When a monoclinic Al2As3In(010) slab in Cc, #9 (18.5-Å-thick slab) is calculated with optB86b-vdW, the electron affinity is 4.2 eV.
When a trigonal Ge2SiSn(10-10) slab in P-3m1, #164 (film thickness: 3.6 Å, termination: H) is calculated with PBEsol, the electron affinity is 3.6 eV.
When a 2D form of monoclinic GaCl (gallium monochloride) in C2/m, #12 (layer count 1) is calculated with MS0, the electron affinity is 3.7 eV.
We ran HISS on a (001) slab of monoclinic Ba2In2O5 (barium indate) in C2/m, #12 (5.9-Å-thick slab) and found that its electron affinity is 3.2 eV.
When a rhombohedral CdPbSTe(11-20) slab in R3m, #160 (8.4-Å-thick slab) is calculated with r2SCAN, the electron affinity is 3.6 eV.
When the (11-20) surface of CaHgBr2 in R-3m (8.3 Å film) is calculated with MVS, the electron affinity is 2.3 eV.
When a (100) slab of orthorhombic BaGeO3 (barium germanate) in P2_12_12_1, #19 (9.1-Å-thick slab) is calculated with PBEsol, the electron affinity is 1.9 eV.
When the (001) surface of CdZrF6 in Fm-3m (12.7 Å film) is calculated with HSEsol, the electron affinity is 3.6 eV.
When an orthorhombic LaPTe(010) slab in Pnma, #62 (8.0-Å-thick slab) is calculated with HSE06, the electron affinity is 4.3 eV.
We ran PBEsol on a tetragonal AsBaCdF(100) slab in P4/nmm, #129 (8.8-Å-thick slab) and found that its electron affinity is 2.6 eV.
We ran r2SCAN+SOC on a monoclinic Ba2Li3N4Nb(001) slab in C2/c, #15 (19.1-Å-thick slab) and found that its electron affinity is 1.1 eV.
We ran HSE12 on a rhombohedral F3Na(11-20) slab in R-3m, #166 (3.7-Å-thick slab) and found that its electron affinity is 5.1 eV.
When a monoclinic Pb3SSeTe(100) slab in C2/m, #12 (6.5-Å-thick slab) is calculated with HISS, the electron affinity is 4.3 eV.
When a monoclinic FO3SeY(001) slab in P2_1/c, #14 (10.6-Å-thick slab) is calculated with r2SCAN, the electron affinity is 3.1 eV.
When a 2D form of hexagonal Ag2BrI in P6_3mc, #186 (3 ML) is calculated with r2SCAN+D3(BJ) (remark: doubtful), the electron affinity is 5.0 eV.
We ran r2SCAN on an orthorhombic Bi2CaO4(010) slab in Fdd2, #43 (8.9-Å-thick slab) and found that its electron affinity is 2.4 eV.